[r²SCAN] Zn-site Hf near the a-Al2O3/a-InGaZn4O7 interface, 2.3 Å into the amorphous InGaZn4O7 from interface 1 (remark: one site in one model; shallow levels aren't counted): stable charge across the gap of amorphous InGaZn4O7 = 2 e
[HSE] V_O + H near the interface of a-HfO2 on a-InGaZn4O7, 1.8 Å into the amorphous HfO2 from interface 1 (remark: one site in one model; shallow levels aren't counted; the passivant doesn't stay bonded at the defect): stable charge across the gap of amorphous InGaZn4O7 = 3 e